HSE run on CsCuF6 [R-3] finished: unit cell dimension a = 7.894 Å, c-axis length = 7.972 Å, mass density = 3.595 g/cc, mean nearest-neighbor separation = 1.932 Å, shortest F nearest-neighbour distance = 1.752 Å, longest F bond length in the first coordination shell = 1.752 Å
GGA-PBEsol run on Na2PbGe2Te4 [C2/m] finished: direction-averaged hole mass m_h (harmonic mean) = 0.152 m_e